{"formula": "lithium metathiogermanate", "sg": "Cc, no. 9", "case": "[001]–[010] shear strain: +1.12%", "xc": "PET-OMAD-S+D3(BJ) (machine-learned potential)", "E_strain [meV/atom]": 0.160, "σ_shear [GPa]": 0.245}
{"formula": "Sn2GePb5", "sg": "P3m1", "case": "+0.75% uniaxial strain along [0001]", "xc": "PET-OMat-S (machine-learned potential)", "E_strain [meV/atom]": 0.303, "uniaxial stress (tension positive) [GPa]": 0.326}
{"formula": "Hg2STe", "sg": "P-4m2, no. 115", "case": "+1.5% [001] uniaxial strain", "xc": "PET-OMAD-S+D3(BJ) (machine-learned potential)", "E_strain [meV/atom]": 0.584, "uniaxial stress (tension positive) [GPa]": 0.411}
{"formula": "w-BN", "sg": "P63mc", "case": "+0.5% biaxial strain in the (10-10) plane", "xc": "DFT (PBEsol)", "E_strain [meV/atom]": 0.913, "average in-plane normal stress (+ tensile, − compressive) [GPa]": 5.092}
{"formula": "Sn3C2Ge", "sg": "P3m1", "case": "-3.6% biaxial strain in the (0001) plane", "xc": "PET-MAD-S 1.6 (machine-learned potential)", "E_strain [meV/atom]": 28.45, "average in-plane normal stress (+ tensile, − compressive) [GPa]": -6.391}
{"formula": "In4P3N", "sg": "P-43m, no. 215", "case": "(001)-plane biaxial strain: +1.6%", "xc": "MACE-MPA-0 (machine-learned potential)", "E_strain [meV/atom]": 3.377, "average in-plane normal stress (+ tensile, − compressive) [GPa]": 1.420}
{"formula": "WTa", "sg": "Cmmm, no. 65", "case": "-3% [010] uniaxial strain", "xc": "MACE-MPA-0 (machine-learned potential)", "E_strain [meV/atom]": 12.01, "uniaxial stress (tension positive) [GPa]": -7.527}
{"formula": "NbTi2CN2", "sg": "P-3m1, no. 164", "case": "(0001)-plane biaxial strain: -3%", "xc": "MACE-MPA-0 (machine-learned potential)", "E_strain [meV/atom]": 32.48, "average in-plane normal stress (+ tensile, − compressive) [GPa]": -18.28}
{"formula": "TiZrBa2O6", "sg": "P4/mmm, no. 123", "case": "-0.8% [001] uniaxial strain", "xc": "DFT (PBE)", "E_strain [meV/atom]": 0.725, "uniaxial stress (tension positive) [GPa]": -1.985}
{"formula": "Zn4S3Se", "sg": "P3m1, no. 156", "case": "(0001)-plane biaxial strain: +1%", "xc": "AM05", "E_strain [meV/atom]": 1.561, "average in-plane normal stress (+ tensile, − compressive) [GPa]": 1.294}
{"formula": "SnGeSiS6", "sg": "Cc, no. 9", "case": "(001)-plane biaxial strain: -1%", "xc": "PET-OMat-S (machine-learned potential)", "E_strain [meV/atom]": 0.620, "average in-plane normal stress (+ tensile, − compressive) [GPa]": -0.400}
{"formula": "cadmium chloride", "sg": "R-3m, no. 166", "case": "(0001)-plane biaxial strain: +1.5%", "xc": "PET-OMat-S+D3(BJ) (machine-learned potential)", "E_strain [meV/atom]": 2.240, "average in-plane normal stress (+ tensile, − compressive) [GPa]": 0.922}
{"formula": "IrCoNi2Si4", "sg": "Pm", "case": "+2.4% biaxial strain in the (001) plane", "xc": "PET-OMat-S (machine-learned potential)", "E_strain [meV/atom]": 12.39, "average in-plane normal stress (+ tensile, − compressive) [GPa]": 6.290}
{"formula": "ScTaO4", "sg": "P21", "case": "+1% uniaxial strain along [100]", "xc": "PET-MAD-S 1.6 (machine-learned potential)", "E_strain [meV/atom]": 0.905, "uniaxial stress (tension positive) [GPa]": 2.683}
{"formula": "YIn2Al2N5", "sg": "Cm", "case": "+2% uniaxial strain along [010]", "xc": "CHGNet 0.3.0+D3(BJ) (machine-learned potential)", "E_strain [meV/atom]": 1.730, "uniaxial stress (tension positive) [GPa]": 2.208}
{"formula": "ZnCdO2", "sg": "Cm, no. 8", "case": "[010]–[100] shear strain: +2.25%", "xc": "r2SCAN meta-GGA", "E_strain [meV/atom]": 0.513, "σ_shear [GPa]": 0.504}
{"formula": "ZrTa3C4", "sg": "C2/m", "case": "+1% biaxial strain in the (001) plane", "xc": "PET-OMat-S (machine-learned potential)", "E_strain [meV/atom]": 4.369, "average in-plane normal stress (+ tensile, − compressive) [GPa]": 5.901}
{"formula": "tungsten diselenide", "case": "two-dimensional (2D) nanosheet, under an in-plane biaxial strain of -1%", "xc": "Stillinger-Weber (force field)", "E_strain [meV/atom]": 3.080, "mean in-plane 2D stress (positive = tensile) [N/m]": -1.612}
{"formula": "AgScRb2Br6", "sg": "Fm-3m, no. 225", "case": "(111)-plane biaxial strain: +4.5%", "xc": "PET-OMat-S (machine-learned potential)", "E_strain [meV/atom]": 11.94, "average in-plane normal stress (+ tensile, − compressive) [GPa]": 1.183}
{"formula": "zinc-blende BP", "sg": "F-43m", "case": "-3% uniaxial strain along [111]", "xc": "DFT-LDA", "E_strain [meV/atom]": 14.16, "uniaxial stress (tension positive) [GPa]": -13.60}
{"formula": "CdZnS2", "sg": "P-4m2", "case": "+1% biaxial strain in the (110) plane, other dimensions held", "xc": "RPBE", "E_strain [meV/atom]": 1.884, "average in-plane normal stress (+ tensile, − compressive) [GPa]": 1.171}
{"formula": "Mo2SeTe3", "sg": "P3m1", "case": "-0.75% biaxial strain in the (0001) plane", "xc": "CHGNet 0.3.0+D3(BJ) (machine-learned potential)", "E_strain [meV/atom]": 1.341, "average in-plane normal stress (+ tensile, − compressive) [GPa]": -1.190}
{"formula": "In2PAs", "sg": "P-4m2, no. 115", "case": "(110)-plane biaxial strain: +2%", "xc": "PET-OMAD-S (machine-learned potential)", "E_strain [meV/atom]": 4.831, "average in-plane normal stress (+ tensile, − compressive) [GPa]": 1.441}
{"formula": "Ni2PtCoSi4", "sg": "Pm, no. 6", "case": "(001)-plane biaxial strain: +1.2%", "xc": "SevenNet-0 (machine-learned potential)", "E_strain [meV/atom]": 2.150, "average in-plane normal stress (+ tensile, − compressive) [GPa]": 2.200}
{"formula": "theta-alumina", "case": "+2.4% strain along [001], no Poisson relaxation", "xc": "rigid-ion Morse (force field)", "E_strain [meV/atom]": 6.454, "uniaxial stress (tension positive) [GPa]": 9.495}
{"formula": "rhombohedral lanthanum aluminate", "case": "+0.8% [1-100] uniaxial strain", "xc": "DFT-LDA", "E_strain [meV/atom]": 0.421, "uniaxial stress (tension positive) [GPa]": 2.195}
{"formula": "Ti3Hf2C2N3", "sg": "Imm2", "case": "+1% biaxial strain in the (001) plane", "xc": "MACE-MPA-0 (machine-learned potential)", "E_strain [meV/atom]": 3.842, "average in-plane normal stress (+ tensile, − compressive) [GPa]": 5.635}
{"formula": "GeSi2O6", "sg": "C2, no. 5", "case": "+2% strain along [001], no Poisson relaxation", "xc": "DFT (PBEsol)", "E_strain [meV/atom]": 1.435, "uniaxial stress (tension positive) [GPa]": 1.872}
{"formula": "Al3AuHf2", "sg": "R-3m, no. 166", "case": "(11-20)-plane biaxial strain: +1.2%", "xc": "MACE-MPA-0 (machine-learned potential)", "E_strain [meV/atom]": 4.618, "average in-plane normal stress (+ tensile, − compressive) [GPa]": 3.446}
{"formula": "BiSbTe3", "sg": "R3m, no. 160", "case": "+1.5% strain along [11-20], no Poisson relaxation", "xc": "PBE+D3(BJ)", "E_strain [meV/atom]": 1.743, "uniaxial stress (tension positive) [GPa]": 1.127}
{"formula": "Mo2S3Se", "sg": "P3m1, no. 156", "case": "+1.5% [1-100] uniaxial strain", "xc": "HSEsol", "remark": "doubtful: it includes the strain energy of another functional's geometry", "E_strain [meV/atom]": 5.157}
{"formula": "Ni2Ti2HfSi3", "sg": "Pm, no. 6", "case": "(001)-plane biaxial strain: +1%", "xc": "PET-OMat-S (machine-learned potential)", "E_strain [meV/atom]": 1.313, "average in-plane normal stress (+ tensile, − compressive) [GPa]": 1.402}